Computed values

According to GGA-PBEsol, Bi₂NiRuZr₂ [I4̄2d] has an elastic constant C33 of 221.8 GPa, an elastic constant C44 of 54.29 GPa, a polycrystalline Poisson's ratio ν (Hill average) of 0.300, a longitudinal sound speed in the polycrystalline material of 4.539 km/s, a transverse acoustic velocity vT in polycrystalline form of 2.426 km/s and a Debye temperature (elastic) of 294.0 K.
At the OFR2 level, AgRh₃Ir₂ [P3m1] shows an enthalpy of formation of 0.12 eV/atom.